Computed values

DFT (LDA) predicts that the (100) face of Y2CaO2 (I4/mmm) (7.8 Å thin film) (remark: doubtful) has a density of states within about 0.2 eV of the Fermi level of 0.724 states/eV per atom.
MACE-MPA-0 (machine-learned potential) predicts that Sn5Cd3Zn3GeAs12 (P1) has a formation energy of -0.15 eV/atom.
SOGGA predicts that a neutral phosphorus-on-selenium antisite (site 2 of 2) in Y6GeP2Se3 (P-1) (supercell size: 36 atoms) has a density of states within about 0.4 eV of the Fermi level of 0.268 states/eV per atom.
r2SCAN+rVV10+SOC gives the (100) surface of Hf2Al (I4/mcm) (10.1 Å film) a work function of 3.34 eV.
DFT-r2SCAN predicts that a platinum-on-nickel substitution (site 2 of 4) in Ni7Sc3P4 (C2/m) (site fraction 1/14) has a density of states within about 0.4 eV of the Fermi level of 0.563 states/eV per atom.
MS-PBEl gives the (110) face of Pd4SiP (I4_1/amd) (4.0 Å thin film) (remark: doubtful: it includes the strain energy of another functional's geometry) a surface energy of 1.04 J/m2.
MS2 gives Cd2HgSeTe2 (Cm) a calculated smallest direct gap of 0.266 eV.
LC-ωPBE predicts that Cd2Zn2Fr4Sb3As (Imm2) has a volume of 37.0 Å³/atom.
GFN1-xTB (tight binding) predicts that a neutral germanium-on-silicon antisite (site 4 of 4) in Ge7Si4C (Cm) (supercell size: 36 atoms) (remark: doubtful: the cells may differ in a second way, such as a distortion that only some of them made, so their differences needn't come from the stated change) has a density of states within about 0.4 eV of the Fermi level of 0.166 states/eV per atom.
DFT-PBEsol gives ZnRh4Sc2Ge (C2/m) (remark: doubtful: the average over energy may be far from the value at the Fermi level itself, and can even change the other way) a density of states within about 0.4 eV of the Fermi level of 0.251 states/eV per atom.
PET-MAD-S 1.6+D3(BJ) (machine-learned potential) gives GaIn3Se4Te4 (P1) a shear modulus (Hill average) of 13.96 GPa, a Young's modulus (Hill average) of 36.42 GPa, a highest zone-centre vibration of the computed cell of 224.3 cm⁻¹, a Poisson's ratio (Hill average) of 0.305, a longitudinal speed of sound in a polycrystal of 2.928 km/s and a transverse speed of sound in a polycrystal of 1.552 km/s.
EV93 predicts that a (11-20) thin film of InCdTlBr6 (around 10 angstroms thick, outermost bromine swapped out for chlorine) has a calculated smallest direct gap of 3.252 eV.
DFT-PBEsol predicts that the (10-10) face of Fe4MoTa (P-3m1) (8.1 Å thin film) has a net magnetic moment of 0.72 μB/atom.
DFT-r2SCAN predicts that the neutral scandium vacancy (site 5 of 5) in HfSc14Mg (P4/mmm) (supercell size: 32 atoms) has a mean outward shift of the defect site's first shell of neighbours of -0.002 Å and a largest shift of a host atom of 0.144 Å.
DFT-r2SCAN predicts that ZnBeSiGeAs4 (I-4) has an elastic Debye temperature of 399.7 K.
DFT-HSE06 predicts that a lead-on-gallium substitution in SC16 gallium monoarsenide (Pa-3) (site fraction 1/16) (remark: doubtful: it includes the strain energy of another functional's geometry) has a substitution energy of 1.41 eV.
BEEF-vdW gives the neutral indium vacancy (site 1 of 2) in AlIn2P3 (P2_1) (24-atom cell, μ_i = μ_i(pure element)) (remark: doubtful: it includes the strain energy of another functional's geometry) a formation energy of 3.66 eV.
MACE-MPA-0+D3(BJ) (machine-learned potential) gives CdVI4 (C2/m) (remark: without LO-TO splitting) a highest zone-center phonon frequency of 209 cm-1.
DFT-PBEsol gives AuPd3YB (P6/mmm) a density of states within about 0.4 eV of the Fermi level of 0.374 states/eV per atom.
DFT-r2SCAN gives a cadmium-on-iron substitution in AlFeBi2O6 (R-3) (site fraction 1/4) (remark: not the ground state) a substitution energy of 2.18 eV.
DFT-r2SCAN predicts that Co2LaSiP (I4mm) has a density of states within about 0.2 eV of the Fermi level of 0.500 states/eV per atom, a spin polarisation near the Fermi level of -0.34 %, a shear modulus (Hill average) of 78.05 GPa, a Young's modulus (Hill average) of 189.9 GPa, an elastic constant C11 of 256.6 GPa and an elastic constant C12 of 52.47 GPa.
DFT-HSE06 gives the (001) face of InAg8Au2 (C2/m) (12.5 Å thin film) (remark: doubtful: it includes the strain energy of another functional's geometry) a surface energy of 1.01 J/m2.
TASK predicts that the neutral arsenic vacancy (site 3 of 4) in Al3In4As4Sb3 (Imm2) (supercell size: 28 atoms) (remark: doubtful) has a net spin moment of the cell of 0.333 μB and a largest spin moment on one atom of 0.043 μB.
DFT-PBEsol gives an iron-on-germanium substitution in chalcopyrite cadmium germanium diphosphide (I-42d) (site fraction 1/8) a calculated gap between filled and empty levels of 0.130 eV.